{"formula": "GaAl3P3As", "sg": "P3m1", "xc": "r2SCAN", "G_H [GPa]": 49.99, "E_VRH [GPa]": 125.6, "c11 [GPa]": 159.6, "c12 [GPa]": 56.64, "c13 [GPa]": 39.25}
{"formula": "intermetallic Mn7Ni", "sg": "Pmmm", "case": "+3% biaxial strain in the (001) plane", "xc": "PBEsol", "remark": "doubtful", "electronic density of states near the Fermi level (within about 0.2 eV) [states/eV per atom]": 1.269, "spin polarisation of the electronic states near the Fermi level [%]": 8.59, "largest single-site spin moment (m_max) [μB]": 1.902, "ΔE vs. the undeformed cell [meV atom⁻¹]": 12.66, "avg. in-plane stress (+ = tension) [GPa]": 5.596}
{"formula": "NaAlSnPbO6", "sg": "R3", "xc": "HSE06", "computed electronic band gap [eV]": 2.36}
{"formula": "Hg2Zn3S4Te", "sg": "R3m", "xc": "PBEsol", "R(589 nm) [%]": 26.45, "refractive index n (λ = 589 nm)": 3.027, "extinction coefficient at 589 nm": 0.494, "refractive index n (λ = 193 nm)": 1.880, "extinction coefficient at 193 nm": 1.877}
{"formula": "palladium chloride (PdCl2)", "sg": "Pa-3", "xc": "PET-OMAD-S (machine-learned potential)", "remark": "doubtful: the cell is unstable against strain in DFT", "G_H [GPa]": 19.77, "E_VRH [GPa]": 55.17, "c11 [GPa]": 112.7, "c12 [GPa]": 75.62, "c44 [GPa]": 20.64, "Voigt-Reuss-Hill Poisson ratio ν_VRH": 0.396}
{"formula": "cadmium zinc selenide (Cd5Zn2Se7)", "sg": "R3m", "xc": "r2SCAN", "effective mass of electrons [m₀]": 0.10}
{"formula": "intermetallic TaNb6", "sg": "I4/mmm", "case": "+0.8% biaxial strain in the (001) plane", "xc": "r2SCAN", "lattice parameter a [angstrom]": 3.329, "lattice parameter c [angstrom]": 22.92, "density [g cm⁻³]": 9.654, "mean NN distance [angstrom]": 2.865, "shortest center-to-vertex distance in the Ta coordination polyhedron [angstrom]": 2.871, "longest Ta bond length in the first coordination shell [angstrom]": 2.871}
{"formula": "MgPt4PdSb", "sg": "P4/mmm", "case": "-0.75% biaxial strain in the (001) plane", "xc": "r2SCAN", "lattice parameter a [angstrom]": 3.933, "lattice parameter c [angstrom]": 7.611, "density [g cm⁻³]": 14.57, "mean NN distance [angstrom]": 2.709, "shortest center-to-vertex distance in the Sb coordination polyhedron [angstrom]": 2.680, "longest Sb bond length in the first coordination shell [angstrom]": 2.680}